With optB88-vdW//rev-vdW-DF2, we obtain for SiFI3 on Si-terminated ZrSi2(021) (cell axes c < a < b) (remark: the same calculation in rev-vdW-DF2 missed its lab check on binding energies; some starts fell apart, so it may be short-lived) a harmonic free energy of adsorption at 10 Pa (200 °C) of 0.40 eV, a harmonic free energy of adsorption at 10 Pa (300 °C) of 0.66 eV and a harmonic free energy of adsorption at 10 Pa (400 °C) of 0.91 eV.

With r2SCAN+rVV10, we obtain for B/W(110) (single adatom) (remark: not checked against measurements) an adsorption energy from the free atom (negative if bound) of -6.626 eV.

Calculations on substitutional W on the Hf site adjacent to a S vacancy in freestanding single-layer 1T-HfS2 with dielectric-dependent range-separated hybrid r2SCAN (remark: a further charge may be stable) yield a most stable charge with Fermi level in mid gap of 1 e, a highest stable charge of 2 e and a lowest stable charge of -1 e.

With r2SCAN molecular dynamics, we obtain for the recoil ejection of NH3 from the surface of clean TiN(100) surface after addition of 22.4 H/nm² (kick along the outward normal to the group NH3 as a whole, which has 1 N-Ti bond to the surface and whose N lies 0.64 Å below the highest atom, 0.71 nm² cell at 0 K, one trajectory after a recoil of 1.163 eV) (remark: may be off, as the trajectory didn't conserve energy well) a magnetic moment within the NH3's atomic spheres (at 14.8 fs) of 0.00 μB, a magnetic moment within the NH3's atomic spheres (at 34.3 fs) of 0.00 μB, a magnetic moment within the NH3's atomic spheres (at 59.8 fs) of 0.00 μB, a magnetic moment within the NH3's atomic spheres (at 88.3 fs) of 0.00 μB and a magnetic moment within the NH3's atomic spheres (at 119.8 fs) of 0.00 μB.

Calculations on a Ga atom (bonded to 4 O at 1.84 to 1.93 Å) in a-InGaO (In:Ga = 1:2) (defect-free, quenched sample 6) with HSE06 on r2SCAN geometries (remark: such values missed their lab check; a learned potential made the glass) yield a quadrupole coupling C_Q of ⁷¹Ga of 21.7 MHz.

With ωB97M-V/SMD//B3LYP-D4, we obtain for the fourth intermediate in the aqueous cleavage of the Ge-N bond of GeF3-NHGe(OH)3 (a cluster model of the oxidised surface of a nitride of Ge) by OH⁻ (3 further explicit waters, etchant at 1 mol/L, associative path; at this point: adduct) a Ge-N Wiberg bond order (bond to the leaving group) of 0.41, an intrinsic atomic orbital charge on the central Ge of 1.78 e and an intrinsic atomic orbital charge on the leaving N of -0.89 e.

With optB88-vdW//rev-vdW-DF2, we obtain for H2O/Mo(110) with 1.7 preadsorbed C6H5C2H5 per nm² (1.75 nm² cell, PhEt: ethylbenzene) (remark: the same calculation in rev-vdW-DF2 missed its lab check on clean surfaces; the search may have missed a lower arrangement of the layer; the clean surface's cell may differ in width) a change in adsorption energy from the clean surface (positive if weaker) of 0.11 eV.

With r2SCAN on HSE06 geometries, we obtain for a F_O-Ti_Hf pair in hafnium zirconate (HfZrO4) [Pc] (polar orthorhombic phase, Hf and Zr in alternate (001) planes, charge -1, spin 1, on the O site with 2 Hf and 1 Zr at a mean 2.11 Å, about C1 symmetry, nucleus: Hf with 7 O at 2.06 to 2.22 Å, 3.38 Å from the atom with the most spin) a net spin on the atom (in its Voronoi cell) of 0.012 electrons.